Formula & Space group & Method & Result \\
\hline
Gd12Ga4O23 & Pm & r²SCAN & calculated density 7.62 g/cc; energy above the lowest-energy combination of other phases 32 meV/atom \\
BaSr2Nb6F20 & C2/c & PBEsol & formation energy per atom -3.08 eV per atom \\